Computed values

K2Pd3PaS6 (Fmmm) by r2SCAN => states at the Fermi level per eV per atom of its element (Pd 4d) 0.51, states at the Fermi level per eV per atom of its element (Pa 6d) 0.22, states at the Fermi level per eV per atom of its element (Pa 5f) 1.71, states at the Fermi level per eV per atom of its element (S 3p) 0.31
Hf3MnRu2 (P4/mmm) by r2SCAN => states at the Fermi level per eV per atom of its element (Hf 5d) 0.24, states at the Fermi level per eV per atom of its element (Mn 3d) 0.67, states at the Fermi level per eV per atom of its element (Ru 4d) 0.17
CuMnSnS4 (Imma) by r2SCAN => states at the Fermi level per eV per atom of its element (Cu 3d) 0.22, states at the Fermi level per eV per atom of its element (Mn 3d) 0.49, states at the Fermi level per eV per atom of its element (Sn 5s) 0.020, states at the Fermi level per eV per atom of its element (Sn 5p) 0.019, states at the Fermi level per eV per atom of its element (S 3p) 0.29
Sr2BiS4 (Pbam) by r²SCAN+rVV10 => states at the Fermi level per eV per atom of its element (Sr 4d) 0.11, states at the Fermi level per eV per atom of its element (Bi 6s) 0.53, states at the Fermi level per eV per atom of its element (Bi 6p) 0.038, states at the Fermi level per eV per atom of its element (S 3p) 0.71
LaCoIr2Al4 (R-3m) by r2SCAN => states at the Fermi level per eV per atom of its element (La 5d) 0.75, states at the Fermi level per eV per atom of its element (La 4f) 0.084, states at the Fermi level per eV per atom of its element (Co 3d) 0.40, states at the Fermi level per eV per atom of its element (Ir 5d) 0.31, states at the Fermi level per eV per atom of its element (Al 3p) 0.20
Mg2CoRuAs2 (Ibam) by r2SCAN => states at the Fermi level per eV per atom of its element (Co 3d) 0.75, states at the Fermi level per eV per atom of its element (Ru 4d) 0.97, states at the Fermi level per eV per atom of its element (As 4s) 0.044, states at the Fermi level per eV per atom of its element (As 4p) 0.38
CaPt3P (I4mm) by r2SCAN => states at the Fermi level per eV per atom of its element (Ca 3d) 0.41, states at the Fermi level per eV per atom of its element (Pt 5d) 0.48, states at the Fermi level per eV per atom of its element (P 3p) 0.57
Zr4MnBi2 (I4/mcm) by r2SCAN => states at the Fermi level per eV per atom of its element (Zr 4d) 0.58, states at the Fermi level per eV per atom of its element (Mn 3d) 0.27, states at the Fermi level per eV per atom of its element (Bi 6s) 0.005, states at the Fermi level per eV per atom of its element (Bi 6p) 0.070
Ni4CuAl3 (P4/mmm) by r2SCAN => states at the Fermi level per eV per atom of its element (Ni 3d) 0.56, states at the Fermi level per eV per atom of its element (Cu 3d) 0.11, states at the Fermi level per eV per atom of its element (Al 3p) 0.25
GaAl4 (R-3m) by r2SCAN => states at the Fermi level per eV per atom of its element (Ga 4s) 0.14, states at the Fermi level per eV per atom of its element (Ga 4p) 0.26, states at the Fermi level per eV per atom of its element (Al 3p) 0.25
Y6AtO12 (R-3) by r2SCAN => states at the Fermi level per eV per atom of its element (Y 4d) 0.004, states at the Fermi level per eV per atom of its element (At 6p) 0.001, states at the Fermi level per eV per atom of its element (O 2p) 0.041
Cs2CaInSb2 (Ibam) by r²SCAN+rVV10 => states at the Fermi level per eV per atom of its element (Ca 3d) 0.12, states at the Fermi level per eV per atom of its element (In 5s) 0.39, states at the Fermi level per eV per atom of its element (In 5p) 0.059, states at the Fermi level per eV per atom of its element (Sb 5s) 0.013, states at the Fermi level per eV per atom of its element (Sb 5p) 0.26